DFT results

HSE06 run on La substituting for Hf in a TiN(001)/monoclinic HfO₂(010)/TiN(001) stack carrying 7.5 extra O atoms per nm², in m-HfO₂, 8.5 Å from the outermost atomic plane of the electrode at interface 1, coordinated by 7 O, 9.4×10¹³ cm⁻² (remark: one site in one model; far spins add noise; a hybrid's energy for a metal is a doubtful reference; not checked against measurements) finished: formation energy at the electrode's Fermi level (against double hcp La and hcp Hf) = 1.69 eV